First-principles data

ZnSnO$_3$ [C2/m, monoclinic] was studied in MACE-MPA-0 (machine-learned potential), where its bulk elastic modulus equals 112 GPa.

Within PBEsol, Nowotny–Juza LiZnAs is found to have a bulk elastic modulus of 60 GPa.

rock-salt ScP [Fm-3m] was studied in r²SCAN, where its bulk elastic modulus equals 103 GPa.

tetragonal perovskite NaTaO$_3$ was studied in PET-OMAD-S+D3(BJ) (machine-learned potential), where its bulk elastic modulus equals 149 GPa.

Within PET-OMat-S (machine-learned potential), ZrNbGeSi [R3m, rhombohedral] is found to have a bulk elastic modulus of 126 GPa.

Within PET-MAD-S 1.6 (machine-learned potential), TiZr$_5$N$_6$ [C2/m, monoclinic] is found to have a bulk elastic modulus of 213 GPa.

PbSi$_3$C$_2$Ge$_2$ [Pm, monoclinic] was studied in SevenNet-l3i5 (machine-learned potential) (remark: doubtful: it relaxed to a cell whose proportions differ from the given one's by over 8%), where its bulk elastic modulus equals 101 GPa.

Ga$_2$Al$_2$GeO$_8$ [Cm, monoclinic] was studied in SevenNet-l3i5 (machine-learned potential), where its bulk elastic modulus equals 159 GPa.

Within SevenNet-0+D3(BJ) (machine-learned potential), GaAlS$_3$ [Cm, monoclinic] is found to have a bulk elastic modulus of 76 GPa.

Within r²SCAN, HfTa$_3$C$_4$ [Pm$\bar{3}$m, cubic] is found to have a bulk elastic modulus of 317 GPa.

Heusler MnNi$_2$Sn was studied in PBEsol, where its bulk elastic modulus equals 163 GPa.

Ti$_3$TaCo$_8$ [R3m, rhombohedral] was studied in SevenNet-l3i5 (machine-learned potential), where its bulk elastic modulus equals 189 GPa.

In experiments on TiC (Fm-3m), the bulk modulus is 242 GPa (NaCl structure, from elastic constants). rock-salt TiC [Fm-3m] was studied in revPBE, where its bulk elastic modulus equals 241 GPa.

Within PBE, In$_3$PSb$_2$ [I$\bar{4}$m2, tetragonal] is found to have a bulk elastic modulus of 42 GPa.

Within PET-OMat-S (machine-learned potential), LaBi3 [Pm-3m] is found to have a bulk elastic modulus of 52 GPa.

Within PET-OMat-S (machine-learned potential), ThRu2Ga2 [I4/mmm] is found to have a bulk elastic modulus of 137 GPa.